Simulation summary

With LAK, we obtain for Na5Li (space group P-3m1) (remark: doubtful: it includes the strain energy of another functional's geometry) a mixing energy relative to Li and Na in the Im-3m structure of 21.67 meV atom⁻¹.